| Compound | Symmetry | Case | Functional | Remark | Result |
|---|---|---|---|---|---|
| decomposition of adsorbed HfH(NH2)Cl to adsorbed HfHCl and adsorbed NH2 on Hf/N-terminated HfN(100) | - | - | rev-vdW-DF2 | - | Hf-N separation at the saddle point for the dissociating bond 3.15 Å; modulus of the imaginary harmonic frequency of the transition structure on a rigid slab 201 cm⁻¹; q_Bader(ads) at the TS -0.88 e; ZPE correction to the forward barrier -0.02 eV |
| P diffusion along the coherent interface of Rh(111) with Ru(0001) | - | matched at 1:1 surface cells, rotated by 0°, Ru strained by -0.6% and -0.6% | RPBE | the same calculation in r2SCAN missed its lab check; an idealized interface | segregation energy referenced to the solute's lowest-energy site in bulk Rh (negative values favor segregation) -0.04 eV |
| amorphous In-Ga-Zn-O (In:Ga:Zn = 4:2:3) | - | O atom (bonded to 2 In and 1 Ga; 3.14 Å from the defect) at an O vacancy (charge 0; the missing O was bonded to 1 In, 1 Ga and 1 Zn; nearest metals Ga at 1.7 Å, Zn at 1.9 Å, In at 2.4 Å, Zn at 3.0 Å and Zn at 3.5 Å) | HSE06 on r²SCAN geometries | such values missed their lab check; a learned potential made the glass | ¹⁷O QCC (C_Q) 4.57 MHz |
| monoclinic ZrO2 | P21/c, #14 | complex formed by a niobium atom occupying a zirconium lattice site and a lanthanum atom occupying a zirconium lattice site, in its lowest form at each charge | HSE06 | the pair may not be bound; not checked against measurements | Ω_rel for q = -2 with EF at the valence-band maximum 14.5 Å³; relaxation volume of the defect with charge -2, electron chemical potential at the CBM 15.6 Å³ |
| amorphous InGaZnO4 with a low mass density of 5.24 g cm⁻³ | - | O atom (bonded to 1 In, 1 Ga and 2 Zn; 3.43 Å from the defect) at interstitial H (charge -1; as a hydroxyl; nearest metals Zn at 2.5 Å, Zn at 2.6 Å, In at 2.8 Å, Ga at 2.9 Å and Zn at 3.1 Å) | r2SCAN | such values missed their lab check; a learned potential made the glass; the structure isn't a minimum in HSE06; metals trap two of the electrons, and in HSE06 such forms are almost never as stable as charge +1 | ¹⁷O QCC (C_Q) 3.73 MHz; quadrupolar asymmetry 0.49 |
| third intermediate in the aqueous cleavage of the Si-Si bond of SiF3-Si(OH)3 (a cluster model of silicon) by HF2⁻ | - | 3 further explicit waters, etchant at 1 mol/L, associative path; at this point: with the bond broken and a new group on the center | ωB97M-V/SMD//B3LYP-D4 | - | intrinsic atomic orbital partial charge on the central silicon atom 2.10 e; intrinsic atomic orbital (IAO) charge of the departing silicon 0.84 e |
| indium gallium oxide (amorphous, 1 In per 5 Ga) | - | Ga atom (bonded to 4 O; 3.84 Å from the defect) at an O vacancy holding one H (charge -1; as H on metal; the missing O was bonded to 3 Ga; nearest metals Ga at 1.8 Å, Ga at 1.8 Å, Ga at 2.0 Å, Ga at 3.3 Å and Ga at 3.6 Å) | r2SCAN | such values missed their lab check; a learned potential made the glass; metals trap two of the electrons, and in HSE06 such forms are almost never as stable as charge +1 | C_Q(⁷¹Ga) -19.1 MHz; quadrupolar asymmetry 0.82 |
| bare Ge(111), with adatoms and rest atoms (2×2) | - | etch step F2(g) → 2 F (each on 1 Ge) (F2 breaking its F-F bond), 1.66 nm² cell | r²SCAN+rVV10 | not checked against measurements; no saddle was found | Ea from the start of the path 0.00 eV |
| silanol-terminated SiO2 (α-cristobalite, (101) face) with 4.9 single ≡Si–OH sites per nm² | - | N atom (in a molecule with no bond to the surface; bonded to 2 H and N; accepting an H bond from O, donating an H bond to O) of intact adsorbed Me2NNH2, coverage 0.61 per nm² | PBEsol ΔSCF on r²SCAN+rVV10 geometries | its lab check passed, but had no case like this | EB(N 1s) (adsorbate-free surface E_vac = 0, calibrated to one experimental line) 406.38 eV |
| AlSb | - | hafnium atom occupying an aluminum lattice site, charge +1, no free-carrier scattering, 1e20 defects/cm³ | PBEsol (partly with r²SCAN force constants) + T-matrix and Boltzmann transport | the same calculation in r2SCAN missed its lab check on dopants that give free carriers | κL (300 K, defect mass perturbation only) 20.4 W m⁻¹ K⁻¹ |
| OH-saturated 4H-SiC(0001), each outermost Si carrying one OH | - | ordered monolayer of the aminosilane C15H35NOSi (O-H* + R-SiMe2(NMe2) → O-SiMe2R* + HNMe2, R = 11-hydroxyundecyl), 2.44 molecules per nm², 1 per cell | rev-vdW-DF2 | not checked against measurements; on the hexagonally stacked one of this polytype's two terraces | reaction energy per molecule relative to the uncoated surface and gas-phase molecules (negative = favorable) -0.92 eV; SAM formation energy per area vs the unfunctionalized surface and gas-phase precursor (favorable when negative) -2.3 eV/nm² |
| A-type La2O3 | - | complex formed by a vacant lanthanum site and a hafnium atom occupying a lanthanum lattice site, charge -1, spin 1/2, about C1 symmetry, nucleus: La with 7 O at 2.32 to 2.89 Å, 2.65 Å from the atom with the most spin | HSE06 | this charge is never the stable one; not fully relaxed; the isotropic part lacks core polarization | ¹³⁹La isotropic hyperfine coupling constant -10.3 MHz; anisotropic ¹³⁹La hyperfine coupling constant b (A∥ = a + 2b) 1.27 MHz |
| H interstitial near the amorphous HfO2/monolayer MoS2 interface | - | 0.4 Å into the monolayer MoS2 from interface 2, bonded to 1 O at charge +1, bonded to 1 Hf at charge -1 | HSE06+D3(BJ) | one site in one model; one charge is only metastable; this method missed its lab check | Et − Ev (+1/-1), a-HfO2 3.92 eV; EC − Et (+1/-1, a-HfO2) 1.63 eV |
| amorphous Ga2O3 | - | O atom (bonded to 3 Ga at 1.83 to 2.02 Å), defect-free, quenched sample 5 | r2SCAN | such values missed their lab check; a learned potential made the glass | ¹⁷O QCC (C_Q) 5.24 MHz; quadrupolar asymmetry 0.55 |
| rutile TiO2 | P42/mnm, #136 | platinum atom occupying a titanium lattice site, charge +2, spin 1, about C1 symmetry, nucleus: O with 3 Ti at 1.92 to 1.99 Å, 2.77 Å from the atom with the most spin, mean of 2 alike | DD-PBE0 on HSE06 geometries | - | isotropic hyperfine interaction with the oxygen-17 nucleus -0.95 MHz; anisotropic ¹⁷O hyperfine coupling constant b (A∥ = a + 2b) -1.65 MHz; Voronoi spin population of the atom 0.018 electrons |
| clean Rh(111) | - | ordered monolayer of the carboxylic acid C11H5F17O2 (R-COOH → RCOO* + ½ H2, R = 1H,1H,2H,2H-perfluorodecyl), 3.22 molecules per nm², 2 per cell | rev-vdW-DF2 | not checked against measurements | reaction energy per molecule relative to the uncoated surface and gas-phase molecules (negative = favorable) -1.46 eV; SAM formation energy per area vs the unfunctionalized surface and gas-phase precursor (favorable when negative) -4.7 eV/nm²; substrate workfunction (WF) before SAM deposition 5.45 eV |
| 4H polytype of SiC (P6₃mc) with lead substituted for 2.78% of its carbon atoms (1.3×10²¹ dopants per cm³) | - | periodic array of neutral dopants, site beside 4 Si (hexagonal), at the undoped r2SCAN lattice, site symmetry 3m | r2SCAN | not checked against measurements; another form is close in energy, and other methods may prefer it | fractional change in the c lattice constant if the supercell were relaxed 1.209 %; basal-plane strain upon cell relaxation 1.129 %; doping-induced linear strain coefficient β (ε = βN) 8.60 Å³; calculated band gap change due to dopant-induced lattice strain alone -0.002 eV |
| polar orthorhombic (Pca21) Hf0.5Zr0.5O2 with uncompensated vacancies on 1.56% of the O sites | - | (001) film at 0% biaxial strain, one quasi-random Hf16Zr16O63 cell, uniform polarization reversal with the polar and spacer layers swapping roles | LDA | not checked against measurements | ferroelectric switching barrier 60.2 meV per formula unit; energy of the switched state relative to the initial state, with the dopant sites unchanged 7.0 meV per formula unit; ferroelectric polarization Ps along c, half of the total reversal 2P_s 57.2 μC cm⁻² |
| the reaction Ti(N(CH3)2)2Cl2* → Ti(CH3NCH2)(N(CH3)2)Cl2* + H* on Al-terminated Al3Ti(110) precovered with 8.6 Cl per nm² | - | 1.4 nm² cell | harmonic transition-state theory on r²SCAN+rVV10//rev-vdW-DF2 | the same calculation in rev-vdW-DF2 missed its lab check on clean surfaces' barriers; the surface itself rearranges; may include a further rebuilding of the surface; the layer is metastable; may be too fast, as any rise to the separated fragments isn't counted | log10 of the forward rate coefficient in s⁻¹ at 200 °C -1.6; log10 of the forward rate coefficient in s⁻¹ at 300 °C 0.8; log10 of the forward rate coefficient in s⁻¹ at 400 °C 2.5; log10 γ (reaction probability per gas-phase collision with the surface, no blocking by the layer, 300 °C) -11.7 |
| (111) face of TiN with NH filling all positions of the missing next nitrogen layer | - | surface N atom (bonded to H and 3 Ti, and to Ti of the adsorbate; donating an H bond to I; 0.1 Å above the adsorbate-free surface's top heavy atom; one of 2 alike) beside the adsorbed product of the step N-H* + TiI4 → N-TiI3* + HI, coverage 1.08 per nm² | RPBE ΔSCF on r²SCAN+rVV10 geometries | its lab check passed, but had no case like this; an idealized termination; the product may have lower forms | N 1s BE (vs. EF, one-point calibration to experiment) 396.93 eV; XPS chemical shift of N 1s from the substrate component -0.28 eV |
| amorphous HfO2 with 6.7 OH groups/nm² | - | Hf atom (in C12H33HfN4; bonded to 4 N, and to 2 O of the surface) of reacted Hf(NEtMe)4 (turned into C12H33HfN4 (with H from the slab, on O)), coverage 0.42 per nm² | PBEsol ΔSCF on r²SCAN+rVV10 geometries | not checked against measurements; one small patch, and a learned potential made the glass; other products may be lower; less sure for a transition metal in a compound | Hf 4f7/2 XPS chemical shift vs. Hf bonded to 4 N in TEMAHf vapor -0.49 eV |
| single Cu adatom on O-covered Pt(111) (θ_O = 0.25 ML) | - | - | RPBE | the same calculation in r2SCAN+rVV10 missed its lab check on metal adatoms; the added element's arrangement is assumed | ΔE_ads from the free atom (negative = exothermic) -2.287 eV |
| GaAs | - | gold atom occupying a gallium lattice site, charge 0, spin 1, about C3v symmetry, nucleus: Au with 4 As at 2.47 to 2.53 Å, part of the defect and with the most spin | PBEsol on HSE06 geometries | transition-metal guests' couplings missed their lab check; the ground state is unsure; sensitive to the k-mesh; the orbital term is left out, and may be large | ¹⁹⁷Au isotropic hyperfine coupling constant -15.8 MHz; ¹⁹⁷Au anisotropic hyperfine coupling b (A∥ = a + 2b) -4.52 MHz |
| 4H polytype of SiC (P6₃mc) with selenium substituted for 2.78% of its silicon atoms (1.3×10²¹ dopants per cm³) | - | periodic array of neutral dopants, site beside 4 C (quasi-cubic), at the undoped r2SCAN lattice, site symmetry 3m, no spin-orbit coupling | HSE06 on r²SCAN geometries | not checked against measurements | calculated band gap Eg of the undoped host 3.137 eV |
| amorphous As2Se3 | - | one H2 molecule, at one cell's bottleneck, centred 1.52 Å from the nearest atom of the undisturbed glass, closest contact H to Se 2.63 Å | r²SCAN on r²SCAN+rVV10 geometries | not checked against measurements; a learned potential made the glass | percolation barrier for permeation through the glass, measured from the free gas 0.38 eV; diffusion barrier (highest point on the lowest-barrier path through the glass, relative to the lowest-energy site) 0.39 eV |
| indium zinc oxide (amorphous, 5 In per 1 Zn) | - | O atom (bonded to 4 In; 3.03 Å from the defect) at an O vacancy (charge +2; the missing O was bonded to 4 In; nearest metals In at 2.4 Å, In at 2.4 Å, In at 2.5 Å, In at 2.6 Å and Zn at 3.7 Å) | LAK on r²SCAN geometries | such values missed their lab check; a learned potential made the glass | ¹⁷O QCC (C_Q) 3.03 MHz |
| clean Ta(110) | - | ordered monolayer of the carboxylic acid C12H24O2 (R-COOH → RCOO* + ½ H2, R = undecyl), 5.21 molecules per nm², 2 per cell | rev-vdW-DF2 | this kind of calculation missed its lab check; such changes were mostly too negative; a carboxylate has bent over, and binds through its carbon too | work function shift ΔΦ on coating -1.29 eV |
| HfZrO4 | Pc, #7 | complex formed by a scandium atom occupying a hafnium lattice site and a nitrogen atom occupying an oxygen lattice site, polar orthorhombic phase, Hf and Zr in alternate (001) planes, charge +3, spin 1/2, on the O site with 2 Hf and 1 Zr at a mean 2.11 Å, about C1 symmetry, nucleus: O with 2 Hf at 2.10 to 2.35 Å and 2 Zr at 2.22 to 2.23 Å, 3.61 Å from the atom with the most spin | r²SCAN on HSE06 geometries | - | ¹⁷O quadrupolar coupling constant CQ 0.90 MHz; Voronoi spin population of the atom 0.010 electrons |
| amorphous Ta2O5 with 4.7 OH groups/nm² | - | N atom (in C8H19N2Ta; bonded to 2 C and Ta) of the adsorbed product of the step O-H* + O-Ta(NtBu)(NEt2)2* → (O)2Ta(NtBu)(NEt2)* + HNEt2 (earlier: Ta(NtBu)(NEt2)3 binds at O-H and loses NEt2 as HNEt2), coverage 0.79 per nm² | PBEsol ΔSCF on r²SCAN+rVV10 geometries | not checked against measurements; one small patch, and a learned potential made the glass; the surface is metastable, as it has a lower form; the product may have lower forms | core-level N 1s binding-energy shift relative to N bonded to 2 C and Ta in gaseous Ta(NtBu)(NEt2)3 -0.39 eV |
| copper (111) (clean starting surface, added oxygen coverage 6.1 nm⁻²) | - | recoil ejection of Cu from the surface, kick along the outward normal to the Cu atom, which has 9 Cu-Cu and 1 Cu-O bonds to the surface and lies 1.13 Å below the highest atom, 0.66 nm² cell at 0 K | r²SCAN+rVV10 on r²SCAN geometries | the same calculation in r2SCAN missed its lab check on differences between elements' cohesive energies | vertical dissociation energy for removing a neutral copper atom at fixed geometry 5.42 eV |
| aqueous-phase oxidation of the Ge-Ge bond of GeH(OH)2-GeH3 (Ge cluster model) by H2O2 + HF | - | 3 further explicit waters, etchant at 1 mol/L, its parts already together, multistep oxidation | ωB97M-V/C-PCM//B3LYP-D4 | this method missed its lab check | Gibbs free energy change from the separated reactants to the product complex at 25 °C -362.8 kJ mol⁻¹ |
| amorphous In-Ga-Zn-O (In:Ga:Zn = 2:3:1) | - | O atom (neighbours Ga at 1.87 Å (which has 4 O), Ga at 1.93 Å (4 O), Ga at 1.94 Å (5 O); 2.69 Å from the defect) at an O vacancy (charge +2; the missing O was bonded to 1 In, 2 Ga and 1 Zn; nearest metals Zn at 2.2 Å, Ga at 2.3 Å, Ga at 2.3 Å, In at 2.5 Å and Ga at 3.3 Å), 1 eV broadening, energy scale calibrated to ZnO's measured peak | r²SCAN with half a core hole | not checked against measurements; a learned potential made the glass; includes a lasting rearrangement of the glass | absolute height of the 1st of 3 peaks in the oxygen K-edge absorption spectrum 1.25 Mb; O K-edge XANES peak height (absolute cross section, 2nd of 3 peaks) 1.34 Mb; O K-edge XANES peak cross-section (peak 3 of 3) 0.48 Mb |